DFT (LDA) run on an antiparallel bilayer of CdI2-type ZnBr2 on GaSe in AbbA CbA stacking, sites lettered from the bottom, anions in capitals, strained to a common lattice (remark: not checked against measurements) finished: E_rel (reference stacking: AbbA BaC) = 0.11 meV per unit cell, interlayer spacing d (between the facing atomic planes) = 3.124 Å, potential step (top vacuum minus bottom vacuum) = 107.8 mV, rigid-layer shear (C) mode frequency = 14.0 1/cm, rigid-layer breathing mode frequency = 26.0 1/cm